Calculated properties

Within optB88-vdW//rev-vdW-DF2, the reaction (MeCp)* → cyclo[C(CH2)CHCHCHCH]* + H* on Rh(211) (remark: the same calculation in rev-vdW-DF2 missed its lab check) is found to have an activation energy from the adsorbed reactant of 0.50 eV.
Within rev-vdW-DF2, breakdown of W(C$_{2}$H$_{5}$)F$_{3}$ already adsorbed on tungsten (110) into WF$_{3}$* and C$_{2}$H$_{5}$* is found to have a breaking W-C bond distance at the TS of 2.39 angstrom, a magnitude of the imaginary vibrational wavenumber at the saddle point, slab kept rigid of 97 cm-1, a Q$_{ads}$^TS (Bader, net) of -1.06 e and a ZPE correction to E$_{a}$,fwd of -0.04 eV.